Computed values

Crystal & Space group & Case & Method & Remark & Result \\
\hline
CsHg$_2$InSe$_4$ & I222 & - & HSE & - & volume 36 Å3/atom \\
Rh2AgIn & P4/mmm & on the lattice of Rh2ZnIn & r²SCAN+SOC & - & electronic DOS in a window of about ±0.2 eV centered on the Fermi energy 0.861 states/eV per atom; average v$_F$ 3.735 10⁵ m/s \\
Nb$_7$Au & P4/mmm & at 4 GPa & r²SCAN & - & cell parameter a 6.472 Å; c 3.348 Å; crystallographic density D$_x$ 10.03 g/cm3; average nearest-neighbor distance 2.815 Å; shortest Au–X distance (X in the first shell) 2.876 Å; longest Au–X distance (X = first-shell neighbor) 3.348 Å \\
ScCoFeGe2 & I-4m2 & -0.75% biaxial strain in the (001) plane & r²SCAN & - & lattice strain Δd/d$_0$ of the (001) planes 0.608 % \\
CdAg$_2$VS$_4$ & I$\bar{4}$ & - & r²SCAN & without LO-TO splitting & highest Γ-point phonon frequency 406 cm-1 \\
CaLiLuIn & F-43m & - & BEEF-vdW & - & volume 27 Å3/atom \\
SrTeF$_6$ & C2/m & - & GGA-PBEsol & - & static k value 6 \\
BaMgOS & P63mc & - & HSE & - & volume 23 Å3/atom \\